First-principles data

Rb2S5(001) [P212121]/InSe(0001) [P63/mmc] heterostructure
functional: r²SCAN+rVV10 with HSE06 band edges
valence offset (film less substrate): 0.209 eV
conduction offset (film less substrate): 1.84 eV

PdHg(101) [P4/mmm]/RuSb2(110) [Pnnm] interface, lattice match 2
functional: r²SCAN+rVV10
remark: this method failed a lab check: work of separation
work of separation: 1.34 J/m²

RuSe2(100) [Pa-3]/CdS(110) [F-43m] interface, lattice match 2
functional: r²SCAN+rVV10
work of separation: 0.751 J/m²
shortest distance across: 2.52 Å
interface dipole: -0.315 eV

Fm-3m NaCl(100) on P-62m SrP(10-10)
functional: r²SCAN+rVV10 with HSE06 band edges
valence offset (film less substrate): -5.12 eV
conduction offset (film less substrate): 0.425 eV

film of HfN(100) [Fm-3m] on RuGa2(010) [Fddd]
functional: r²SCAN+rVV10 with HSE06 band edges
remark: this method failed a lab check: a barrier's change between two metals on one substrate
electron barrier: 0.801 eV
hole barrier: -0.212 eV

RbErS2(0001) [R-3m]/InP(111)B [F-43m] interface, lattice match 2
functional: r²SCAN+rVV10
work of separation: 0.757 J/m²
shortest distance across: 2.62 Å
interface dipole: -3.59 eV

Im-3m Ta(110) on I4/mmm Ba2ZnN2(110)
functional: r²SCAN+rVV10
remark: this method failed a lab check: work of separation
work of separation: 3.03 J/m²

Rh(100) [Fm-3m]/WO3(001) [P4/nmm] interface
functional: r²SCAN+rVV10
shortest distance across: 2.04 Å
interface dipole: -1.25 eV

film of V2B3(010) [Cmcm] on ZnGa2O4(100) [Fd-3m]
functional: r²SCAN+rVV10 with HSE06 band edges
remark: this method failed a lab check: a barrier's change between two metals on one substrate
electron barrier: 1.54 eV
hole barrier: 2.88 eV

Sr2Ge(100) [Pnma]/InBO3(10-11) [R-3c] interface
functional: r²SCAN+rVV10
work of separation: 2.09 J/m²
shortest distance across: 2.39 Å
interface dipole: -1.33 eV

Ga0.1875In0.8125P/InP interface, strained to InP (001)
functional: HSE06 + spin-orbit coupling
electron barrier from the first layer into the second: -0.0552 eV
hole barrier from the first layer into the second: 0.0711 eV
calculated first layer's gap: 1.37 eV
calculated second layer's gap: 1.38 eV

P63/mmc Ti2AlC(0001) on R-3m RbSmO2(10-14), fit 2
functional: r²SCAN+rVV10
shortest distance across: 2.04 Å
interface dipole: 4.14 eV

FePt(001) [P4/mmm]/Bi2OS2(001) [P4/nmm] interface
functional: r²SCAN+rVV10
shortest distance across: 2.38 Å
interface dipole: 0.570 eV

1L-WSTe/1L-HfSeS
functional: r²SCAN+rVV10
remark: unreliable, as it has next to no gap
binding energy: 16.2 meV/Å²
spacing: 3.64 Å
interface dipole: -0.305 eV

film of Ca(100) [Fm-3m] on LaCuOS(102) [P4/nmm]
functional: r²SCAN+rVV10 with HSE06 band edges
remark: this method failed a lab check: a barrier's change between two metals on one substrate
electron barrier: 0.586 eV
hole barrier: 2.27 eV

AlInAs2(112) [P-4m2] [zincblende (110)]/KI(100) [Fm-3m] heterostructure, lattice match 2
functional: r²SCAN+rVV10 with HSE06 band edges
valence offset (film less substrate): 1.26 eV
conduction offset (film less substrate): -2.05 eV